[GGA-PBEsol] orthorhombic Cu3 Si2 Y1 (No. 65): density of states within about 0.2 eV of the Fermi level = 0.291 states/eV per atom, shear modulus (Hill average) = 68.61 GPa, Young's modulus (Hill average) = 175.2 GPa, Drude plasma energy (mean over directions) = 5.060 eV, resistivity times mean free path, ρλ (mean over directions) = 14.27 10⁻¹⁶ Ω m², Poisson's ratio (Hill average) = 0.276
[r2SCAN+rVV10] rhombohedral Ba1 Si1 Zn2 (No. 166), in the BaCu2Si lattice: density of states within about 0.2 eV of the Fermi level = 0.514 states/eV per atom, mean Fermi velocity = 5.297 10⁵ m/s
[GGA-PBEsol] tetragonal Li1 Ru1 Zn2 (No. 123): density of states within about 0.2 eV of the Fermi level = 0.422 states/eV per atom, shear modulus (Hill average) = 57.08 GPa, Young's modulus (Hill average) = 149.3 GPa, elastic constant C11 = 241.1 GPa, elastic constant C12 = 16.73 GPa, elastic constant C13 = 120.9 GPa
[AM05] tetragonal Co4 Ge3 La2 Zn1 (No. 115): density of states within about 0.2 eV of the Fermi level = 0.986 states/eV per atom
[rev-vdW-DF2] tetragonal Co1 Fe1 S2 (No. 115): density of states within about 0.2 eV of the Fermi level = 0.425 states/eV per atom, mean Fermi velocity = 3.766 10⁵ m/s
[HSE] Ta2W4Mo (R-3m): density of states within about 0.2 eV of the Fermi level = 0.295 states/eV per atom
[HSE] orthorhombic Al2 Co3 Ge2 (No. 71), under biaxial strain of -1% in the (100) plane: density of states within about 0.2 eV of the Fermi level = 0.282 states/eV per atom, energy relative to the unstrained cell = 2.463 meV/atom, mean in-plane stress, positive in tension = -3.128 GPa
[r²SCAN] orthorhombic Au2 Nb1 (No. 63): density of states within about 0.2 eV of the Fermi level = 0.467 states/eV per atom, Drude plasma energy (mean over directions) = 3.730 eV, resistivity times mean free path, ρλ (mean over directions) = 17.06 10⁻¹⁶ Ω m²
[LAK] cubic Al1 Hf1 Rh1 Ru1 (No. 216): density of states within about 0.2 eV of the Fermi level = 0.055 states/eV per atom
[MS2] TiSn (P63/mmc), on the lattice of TiGe: density of states within about 0.2 eV of the Fermi level = 0.539 states/eV per atom, mean Fermi velocity = 3.428 10⁵ m/s
[HSE] orthorhombic ordered ZrAl0.5In0.5 (No. 47): density of states within about 0.2 eV of the Fermi level = 0.492 states/eV per atom, mean Fermi velocity = 5.508 10⁵ m/s, shear modulus (Hill average) = 59.20 GPa, Young's modulus (Hill average) = 149.8 GPa, Poisson's ratio (Hill average) = 0.265, longitudinal speed of sound in a polycrystal = 5.311 km/s
[HSE] tetragonal Co2 Ga1 Sc3 (No. 123): density of states within about 0.2 eV of the Fermi level = 0.337 states/eV per atom, spin polarisation near the Fermi level = 30.28 %, shear modulus (Hill average) = 70.84 GPa, Young's modulus (Hill average) = 167.4 GPa, elastic constant C11 = 170.0 GPa, elastic constant C12 = 39.91 GPa
[HSE] orthorhombic Al1 As1 B1 N1 (No. 25), in the AlBNP lattice: density of states within about 0.2 eV of the Fermi level = 0.142 states/eV per atom
[GGA-PBEsol] orthorhombic Ir2 Mo1 (No. 63): density of states within about 0.2 eV of the Fermi level = 0.649 states/eV per atom
[WC] orthorhombic Ru1 Zr3 (No. 71): density of states within about 0.2 eV of the Fermi level = 1.021 states/eV per atom, mean Fermi velocity = 3.229 10⁵ m/s
[DFT-LDA] Pt5GeSi3 (Amm2): density of states within about 0.2 eV of the Fermi level = 0.353 states/eV per atom